HSE06+SOC predicts that holes in SrTe2 (I4/mcm, tetragonal) has a thermoelectric power at 900 K and a carrier density of 1e+18 cm⁻³ of 296 uV/K, a thermoelectric power at 900 K and a carrier density of 1e+19 cm⁻³ of 339 uV/K and a thermoelectric power at 900 K and a carrier density of 1e+20 cm⁻³ of 164 uV/K.